First-principles data

CuSn4 (Ccce) was studied in r²SCAN, where its D_calc equals 7.460 g/cm3, its mean NN distance equals 2.775 Å, its a-axis lattice constant equals 6.319 Å, its b-axis length equals 12.01 Å, its c equals 6.317 Å and its average Cu-site bond length (8 nearest neighbors) equals 2.779 Å.
rubidium sodium zinc phosphide (RbNaZn₂P₂) (P-3m1) was studied in r²SCAN, where its D_calc equals 3.659 g/cm3, its mean NN distance equals 2.671 Å, its a-axis lattice constant equals 4.042 Å, its c equals 9.660 Å and its average P-site bond length (3 nearest neighbors) equals 2.334 Å.
Bi₂GeSb₂Te₇ (P-3m1) was studied in r2SCAN+rVV10, where its D_calc equals 6.907 g/cm3, its mean NN distance equals 3.030 Å, its a-axis lattice constant equals 4.315 Å and its average Bi-site bond length (6 nearest neighbors) equals 3.153 Å.
Within GGA-PBEsol, lanthanum zinc germanide (LaZn₃Ge) (I4mm) is found to have a D_calc of 7.238 g/cm3, a mean NN distance of 2.618 Å, an a-axis lattice constant of 4.187 Å, a c of 10.67 Å and an average Zn-site bond length (5 nearest neighbors) of 2.577 Å.